According to PET-OMat-S (machine-learned potential), a neutral Y-on-Sc antisite in YSc4 in C2/m (30-atom cell, Y-rich) has a formation energy of 0.14 eV.

At the DFT-r2SCAN level, a neutral C interstitial in CrSi in P4/nmm (32-atom cell, Cr-rich) shows a formation energy of 2.20 eV.